DFT results

Formula; System; Functional; Remark; Result
an O vacancy with added Cl near the interface of SiO2 on Si0.75Ge0.25(001) strained to Si; 0.3 Å into the Si0.75Ge0.25 from interface 1; TASK; "one site in one model; the same calculation in HSE06 missed its lab check"; (+1/-1) charge transition level above the VBM of Si0.75Ge0.25 0.47 eV
Zn on Si's site near the interface of pseudomorphic Si0.75Ge0.25 on Si(001); 2.0 Å on the Si side of interface 1, site bonded to 4 Si atoms; TASK; "one site in one model; one charge is only metastable; a charge may be bound only by the small cell; the same calculation in HSE06 missed its lab check"; (+1/0) charge transition level above the VBM of Si0.75Ge0.25 -0.27 eV